Computed values

CrSeS [P-6m2] was studied in DFT-HSE06, where its calculated E_gap equals 0.22 eV.